Calculated properties

Crystal & System & Theory & Remark & Fermi-level-independent charge state in the band gap of amorphous In3GaZn2O8 [e] \\
\hline
interstitial H near the interface of amorphous Al2O3 on amorphous In3GaZn2O8 & 5.3 Å into the amorphous In3GaZn2O8 from interface 1, bonded to 1 O at charge +1, bonded to 1 In + 1 Zn at charge -1 & HISS & one site in one model; shallow levels aren't counted & 1 \\
O vacancy with 2 added H atoms near the amorphous HfO2/amorphous In3GaZn2O8 interface & in the amorphous HfO2, 0.1 Å away from interface 1 & HSE06 hybrid DFT & one site in one model; shallow levels aren't counted; the passivant doesn't stay bonded at the defect; a nearby site is lower; a lower state of another sort isn't counted & 4 \\